Simulation summary

the first transition state in the aqueous cleavage of the W-O bond of WO2(OH)-OWO2OH (a cluster model of WO3) by H2PO4⁻, 3 further explicit waters, etchant at 1 mol/L, a path on which the metal first binds the new group; at this point: W-O forms and H transfer by B3LYP-D4/C-PCM -> W–O(leaving group) distance 1.878 angstrom, imag. freq. (abs. value) 58 1/cm, r(W–O, forming) 2.965 angstrom, angle between the forming bond and the leaving-group bond 74 °
gaseous NbBr4, name: niobium tetrabromide by binary-encounter-Bethe (BEB) theory on Hartree-Fock orbitals with an ωB97M-V threshold (remark: not checked against measurements; its ionization threshold is unsure; Hartree-Fock's electronic state may differ from DFT's) -> total electron-impact ionization cross section at 50 eV 18.4 Å², total electron-impact ionization cross section at 70 eV 18.8 Å², total electron-impact ionization cross section at 100 eV 17.8 Å², total electron-impact ionization cross section at 200 eV 13.5 Å², total electron-impact ionization cross section at 500 eV 7.69 Å², total electron-impact ionization cross section at 1000 eV 4.60 Å²
amorphous InGaZnO4 generated with a cooling rate of 3 K/ps, O atom (bonded to 2 In, 1 Ga and 1 Zn; 3.01 Å from the defect) at an O vacancy (charge 0; the missing O was bonded to 2 In and 1 Ga; nearest metals Ga at 1.6 Å, In at 1.8 Å, In at 2.4 Å, Ga at 3.3 Å and Zn at 3.4 Å) by DFT-r2SCAN (remark: such values missed their lab check; a learned potential made the glass) -> ¹⁷O quadrupolar coupling constant C_Q -2.86 MHz, electric-field-gradient (EFG) asymmetry η 0.70
gas-phase dissociative ionization e⁻ + SnHMe3 → SnHMe2⁺ + CH3 + 2 e⁻ by ωB97M-V//ωB97X-D3(BJ) (remark: not checked against measurements) -> reaction threshold energy from thermochemistry at 0 K 9.62 eV
gaseous IF2, name: iodine difluoride by ωB97M-V//ωB97X-D3(BJ) (remark: not checked against measurements) -> vertical ionization potential 11.12 eV, IE_ad 9.86 eV, electron affinity at the fixed neutral geometry 3.45 eV, EA_adiab 4.03 eV, anion VDE 4.18 eV
aqueous cleavage of the Ge-Ge bond of Ge(OH)2-Ge on an edge of a ten-atom cage cut from germanium and capped with H, as on a (100) face (a cluster model of germanium) by HF, 3 further explicit waters, etchant at 1 mol/L, associative path by LC-ωPBE-D3(BJ)/SMD//B3LYP-D4 (remark: this method missed its lab check; ωB97M-V's barriers for Ge and SiGe are far above those from measured etch rates) -> Gibbs free energy barrier at 25 °C (largest rise from the reactants or any preceding minimum) 148.0 kJ mol⁻¹, log10 of the pseudo-first-order Eyring rate constant per bond in s⁻¹ at 25 °C and 1 mol/L etchant -13.1
the aqueous equilibrium [Cu(CH2N5)(H2O)5]⁺ ⇌ [Cu(CH2N5)(OH)(H2O)3] + H2O + H⁺, ligand, in any protonation state: 5-aminotetrazolate by ωB97M-V/SMD//B3LYP-D4 with 12 explicit outer waters (remark: this method missed its lab check; the method's mean absolute error on like measurements is 1.6 log units; a structure keeps a stray imaginary mode) -> acid ionization constant (pK_a) at 25 °C 8.8, standard Gibbs free energy of reaction at 25 °C 50.2 kJ mol⁻¹
one Y atom on free-standing monolayer 1H-NbS2 with two S vacancies, one in each face and as close as they can be by RPBE on rev-vdW-DF2 geometries (remark: the same calculation in r2SCAN+rVV10 missed its lab check; a lower state that displaces an atom of the sheet isn't counted) -> maximum binding energy over all sites, relative to the free atom (positive = bound) 5.88 eV, most favorable site energy, adatom on the perfect sheet as reference 0.53 eV
two-layer PtSe2 with antiparallel alignment and atomic planes ordered AbC AcB from bottom to top, sites lettered from the bottom, anions in capitals, doped by two symmetric gates, carriers at 300 K, atoms held fixed by rev-vdW-DF2 with spin-orbit coupling (remark: not checked against measurements; rough if the carriers fill a light pocket) -> electron chemical potential referenced to the valence band maximum (VBM) at a hole density p_2D = 3×10¹³ cm⁻² -27 meV, electron chemical potential referenced to the valence band maximum (VBM) at a hole density p_2D = 1×10¹³ cm⁻² 13 meV, electron chemical potential referenced to the valence band maximum (VBM) at a hole density p_2D = 0.3×10¹³ cm⁻² 49 meV, Fermi level relative to the conduction band minimum at an electron density of 0.3×10¹³ cm⁻² -43 meV, Fermi level relative to the conduction band minimum at an electron density of 1×10¹³ cm⁻² -5 meV, Fermi level relative to the conduction band minimum at an electron density of 3×10¹³ cm⁻² 41 meV
AbbA CbA structure of the antiparallel (AP) bilayer with HfS2 above GaS, sites lettered from the bottom, anions in capitals, strained to a common lattice by optB86b-vdW (remark: not checked against measurements) -> potential step (top vacuum minus bottom vacuum) -30.7 mV, frequency of the shearing vibration between rigid layers 17.3 1/cm, interlayer breathing mode frequency in the rigid-layer approximation 31.3 1/cm
gas-phase ligand exchange Mo((CH3)3CN)2(N(CH3)2)2 + Si2H6 → MoH((CH3)3CN)2(N(CH3)2) + CH3N(CH3)SiH2SiH3 by PBE0-D3(BJ)//ωB97X-D3(BJ) (remark: not checked against measurements) -> molar reaction enthalpy Δ_rH at T = 298 K 19.0 kJ mol⁻¹
Ir, cobalt-vacancy complex, in the lowest form on its migration path by DFT-PBEsol (remark: this method missed its lab check) -> relaxation volume -8.2 Å3
Al(N(CH3)2)2(Me-amd)* → Al(N(CH3)2)(Me-amd)* + N(CH3)2* on the Al/Co-terminated CoAl(110) surface, Me-amd: N,N'-dimethylacetamidinate by harmonic transition-state theory on rev-vdW-DF2 (remark: this method missed its lab check on barriers; the program warned about an electronic state; a lower path, on which other bonds change too, may exist) -> log10 of the forward rate coefficient in s⁻¹ at 200 °C 6.3, log10 of the forward rate coefficient in s⁻¹ at 300 °C 7.3, log10 of the forward rate coefficient in s⁻¹ at 400 °C 8.1, log10 of the reverse rate constant in s⁻¹ at 300 °C, per site at unit coverages -0.2, log10 of the probability of reaction per surface impingement from the gas at 300 °C 0.0
silicon (100)-(2×1) with a single hydrogen on each dimer atom, after 3.4 H per nm² are replaced by fluorine, removal of one surface atom as SiF4(g), 1.18 nm² cell by HSE06//r2SCAN+rVV10 (remark: not checked against measurements; an upper bound) -> minimum removal energy over the sites sampled, any ligands coming from the surface 4.97 eV
wurtzite AlN alloyed with Ca and Sn at 16.7% and 16.7% of the cation sites, respectively, stress-free, one quasi-random Al32Ca8Sn8N48 cell by DFT (LDA) -> √(C_33^D/ρ) 8.31 km s⁻¹
the gas-phase ion-pair formation e⁻ + 4-NCC6H4NH2 → C7H4N⁺ (SMILES N#Cc1cc[c]cc1) + NH2⁻ + e⁻, parent molecule: 4-aminobenzonitrile by r2SCAN-D4//ωB97X-D3(BJ) (remark: not checked against measurements) -> reaction threshold energy from thermochemistry at 0 K 12.67 eV